Calculated properties

α-cristobalite SiO$_2$(101) surface with 4.9 single silanol groups per nm², N atom (in C6H17HfN2Se; bonded to 2 C and Hf; one of 2 alike) of the adsorbed product of the step O-Hf(NEtMe)3* + H2Se → O-Hf(NEtMe)2(SeH)* + HNEtMe (earlier: Hf(NEtMe)4 binds at O-H and loses NEtMe as HNEtMe), surface concentration Γ = 0.61 nm⁻² by r²SCAN+rVV10 (remark: the product may have lower forms) => minimum N–C bond length 1.45 Å, max. N-C bond distance 1.46 Å, d(N–Hf) 2.01 Å, z coordinate relative to the highest non-hydrogen atom of the slab without adsorbate 2.6 Å